Computed values

crystal  system  functional  shortest Zn-Cu distance [Å]  Bader charge of the Zn solute [e]  expansion normal to the boundary, relative to the clean one [Å]
Zn solute at the Σ13(510)[001] symmetric tilt grain boundary of fcc Cu  substituting for Cu, 1.02 solute atoms per nm²  DFT-r2SCAN  2.58  0.33  0.02